DFT results

At the r²SCAN+rVV10 level, Nb11Cu (Immm) shows a mean density of states in a window of roughly ±0.4 eV centred on EF of 1.082 states/eV per atom.
According to r²SCAN, Au3Sn6BiSb2 (C2/m) (uniaxial strain ∥ [001]: -0.75%) has a mean density of states in a window of roughly ±0.4 eV centred on EF of 0.433 states/eV per atom.
According to r²SCAN, Ta4P4Te3Se (C2) has a mean density of states in a window of roughly ±0.4 eV centred on EF of 0.391 states/eV per atom, a frequency of the highest optical mode at Γ in the computed cell of 335.4 cm^-1 and a ΔH_mix relative to TaPSe (Immm) and TaPTe (Immm) of 17.38 meV atom⁻¹.
According to WC, TaRh3 (R-3m) has a mean density of states in a window of roughly ±0.4 eV centred on EF of 0.596 states/eV per atom.
At the HSE06 level, Ce4Mn4SiGe3 (I4mm) (at 20 GPa) shows a mean density of states in a window of roughly ±0.4 eV centred on EF of 0.647 states/eV per atom.
According to r²SCAN, Nb6Mn4CoPd (I4/mmm) has a mean density of states in a window of roughly ±0.4 eV centred on EF of 0.925 states/eV per atom, a spin polarization near the Fermi level of 12.25 % and a highest spin magnetic moment among all atomic sites of 2.767 μB.
At the HISS level, Nb2Au3 (Fmmm) shows a mean density of states in a window of roughly ±0.4 eV centred on EF of 0.526 states/eV per atom.
According to r²SCAN+rVV10, Mg4Sc4ZnCu (Cmmm) has a mean density of states in a window of roughly ±0.4 eV centred on EF of 0.819 states/eV per atom.
At the PBEsol level, Mg2GaSi (C2) shows a mean density of states in a window of roughly ±0.4 eV centred on EF of 0.232 states/eV per atom.
According to HSE12s, Si2GeC (P-4m2) has a mean density of states in a window of roughly ±0.4 eV centred on EF of 0.106 states/eV per atom.
At the AM05 level, TiGe (P21/m) shows a mean density of states in a window of roughly ±0.4 eV centred on EF of 0.554 states/eV per atom.
According to r²SCAN+SOC, WVC2 (P-6) has a mean density of states in a window of roughly ±0.4 eV centred on EF of 0.355 states/eV per atom.
According to r²SCAN+rVV10+SOC, HfTiMoCu (Imm2) has a mean density of states in a window of roughly ±0.4 eV centred on EF of 0.711 states/eV per atom.
At the r²SCAN level, Sr3CaRh6Zn2 (R3m) shows a mean density of states in a window of roughly ±0.4 eV centred on EF of 0.807 states/eV per atom, a frequency of the highest optical mode at Γ in the computed cell of 221.7 cm^-1 and a ΔH_mix relative to Sr2Rh3Zn (R-3m) and Ca2Rh3Zn (R-3m) of 5.218 meV atom⁻¹.
According to LDA, Ta9Sn2Pb (C2/m) has a mean density of states in a window of roughly ±0.4 eV centred on EF of 0.698 states/eV per atom.
According to rMS-RPBEl, La2W4SiGe3C2 (I4mm) (uniaxial ε_[110] = +1.6%, ε⊥ = 0) has a mean density of states in a window of roughly ±0.4 eV centred on EF of 0.452 states/eV per atom.